Calculated properties

When an Y_Ti center in Ti₃SiC₂ in P6₃/mmc, hexagonal (lowest-energy inequivalent site) is calculated with optB86b-vdW on r²SCAN geometries (remark: not checked against measurements), the solution energy of Y relative to bulk Y and bulk Ti is 1.70 eV.

When γ-InSe in space group R3m with P on 2% of its Se sites, N(P) = 3.4×10²⁰ cm⁻³ (bulk, neutral dopants in a periodic supercell, site with 3 In neighbors below the layer midplane (along z), pristine r2SCAN+rVV10 lattice constants, 3m site symmetry, SOC neglected) is calculated with r²SCAN on r²SCAN+rVV10 geometries (remark: not checked against measurements; another form is close in energy, and other methods may prefer it), the doped-to-undoped band velocity ratio at the Fermi surface, corrected for supercell band folding is 0.98, the spectral weight of the unfolded band at the Fermi surface is 74 %, the fraction of the band's weight on phosphorus at the Fermi surface is 11 % and the pre-doping band weight on the replaced atom at E_F is 1.4 %.

We ran r2SCAN on Al_Hf-Liᵢ in monoclinic HfO₂ (q = 0) (remark: such values missed their lab check, which had only other elements) and found that its initial-state shift in Hf 4f core-electron binding energy (ΔCEBE) from its perfect-crystal value, for a single atom 3.1 Å from the defect center is -0.12 eV, its initial-state shift in Hf 4f core-electron binding energy (ΔCEBE) from its perfect-crystal value, for a single atom 3.3 Å from the defect center is 0.11 eV, its initial-state shift in Hf 4f core-electron binding energy (ΔCEBE) from its perfect-crystal value, for a single atom 3.4 Å from the defect center is -0.24 eV, its initial-state Hf 4f ΔBE referenced to the defect-free host (1 atom, distance to defect center 3.5 Å, algebraic minimum over 2 nonequivalent sites at that distance) is 0.06 eV, its initial-state ΔE_B(Hf 4f) w.r.t. perfect crystal (one atom at r = 3.5 Å from defect center, higher-valued of 2 site types at this r) is 0.20 eV and its initial-state shift in Hf 4f core-electron binding energy (ΔCEBE) from its perfect-crystal value, for a single atom 3.8 Å from the defect center is 0.09 eV.

We ran PBEsol on r²SCAN geometries on a Mo_V center in VN in P6̄m2, hexagonal (element-rich limits at μ_i = μ_i(pure element) or where a vacancy formation energy reaches zero, other compounds neglected) (remark: not checked against measurements) and found that its solution energy of Mo under V-rich conditions, relative to bulk Mo is 1.19 eV and its solution energy of Mo under N-rich conditions, relative to bulk Mo is -1.57 eV.

When an In atom (bonded to 4 O and 1 H; to 5 O without the defect; 2.09 Å from the defect) at an O vacancy holding one H (charge +1; as H on metal; the missing O was bonded to 2 In and 2 Zn; nearest metals Zn at 2.0 Å, In at 2.1 Å, In at 2.1 Å, Ga at 3.7 Å and Ga at 3.7 Å) in amorphous oxide with a metal composition of In:Ga:Zn = 5:1:6 is calculated with r2SCAN (remark: not checked against measurements; a learned potential made the glass; includes a lasting rearrangement of the glass; without the cell's charged background, about 0.2 eV higher per unit of positive charge; with the core hole its sign may differ), the In 1s binding energy shift in the initial-state approximation, relative to the In mean in the pristine film is 0.46 eV and the initial-state In 1s core-level binding energy shift relative to the same atom in the defect-free structure is 0.26 eV.

We ran r2SCAN on Bi at an Ti site in a-Ti₄₇N₃₃O₂₀ (site-averaged) (remark: a learned potential made the glass) and found that its Q_B(Bi) is 0.40 e, its Bader region volume of the Bi atom is 20.6 Å^3, its Bi magmom is 0 Bohr magnetons and its d_min(Bi–X), X = any neighbouring atom is 2.31 angstrom.

We ran r²SCAN+rVV10 on the short-circuited TiN(111)/Pca2_1-Hf₀.₅Zr₀.₅O₂(001)/TiN(111) heterostructure with each electrode terminated by its Ti plane (8 cation planes thick, ordered alloy, rock-salt TiN strained to fit the film, single domain, polarization counted from cubic fluorite, with Al in place of all the outermost cations and 1/2 O removed for each outermost cation at its top interface, polarized toward the top interface, at the interface that the polarization points toward) (remark: not checked against measurements; an interface reacted) and found that its number of contacts per unit area between film O and electrode Ti atoms is 11.4 per nm², its smallest interatomic separation between film-side O and electrode-side Ti is 2.05 angstrom, its average contact length d_avg from oxygen in the film to titanium in the electrode is 2.10 angstrom, its number of contacts per unit area between film Al and electrode Ti atoms is 18.9 per nm², its smallest interatomic separation between film-side Al and electrode-side Ti is 2.68 angstrom and its average contact length d_avg from aluminum in the film to titanium in the electrode is 2.98 angstrom.

We ran LC-ωPBE-D3(BJ)/SMD//B3LYP-D4 on cleavage of the In-O bond of an In(OH)₂(H₂O)-OSn(OH)₃ model cluster (oxide of In, Ga, Zn or Sn, e.g. IGZO, ITO) by H₃PO₄ in water (1 M etchant, 3 more waters treated explicitly, bond from the metal to the incoming group forms first) (remark: this method missed its lab check; includes the metal's uptake of water; the metal may hold too few waters; forms with a further bridge, which can be much lower, were left out) and found that its ΔG of the reactant complex vs. separated reactants (25 °C) is -108.8 kJ/mol, its free energy of the In–O bond-forming transition state TS1 relative to the isolated reactants at 25 °C is -105.4 kJ/mol, its Gibbs energy of the In–O cleavage transition state (TS2) at 25 °C measured from the reactants at infinite separation is -96.3 kJ/mol and its Gibbs free energy change from the separated reactants to the product complex at 25 °C is -109.7 kJ/mol.